Calculated properties

compound; space group; case; method; near-Fermi-level density of states (DOS, window half-width ≈ 0.4 eV) [states/eV per atom]
Pt₇Cu intermetallic; #225; aluminum substituting for platinum (next to 12 Pt), 1 in 28; r²SCAN; 0.995